First-principles data

ωB97X-D3(BJ) run on the gas-phase ligand exchange GaF3 + Al(CH3)3 → Ga(CH3)F2 + Al(CH3)2F finished: length of the first reactant's gallium–fluorine bond undergoing reaction = 1.73 angstrom, Mayer bond order (MBO) of the reactive Ga–F bond in the first reactant = 1.06, Hirshfeld partial charge on the Ga atom of the first reactant = 0.83 e, length of the reacting Al–C bond in the second reactant = 1.96 angstrom, MBO of the reacting Al–C bond in reactant 2 = 1.05, Hirshfeld partial charge on the Al atom of the second reactant = 0.59 e
ωB97X-D3(BJ) run on gas-phase ligand-exchange reaction GaF3 + BH3 → GaHF2 + BH2F finished: length of the first reactant's gallium–fluorine bond undergoing reaction = 1.73 angstrom, Mayer bond order (MBO) of the reactive Ga–F bond in the first reactant = 1.06, Hirshfeld partial charge on the Ga atom of the first reactant = 0.83 e, length of the reacting B–H bond in the second reactant = 1.20 angstrom, MBO of the reacting B–H bond in reactant 2 = 0.98, Hirshfeld partial charge on the B atom of the second reactant = 0.18 e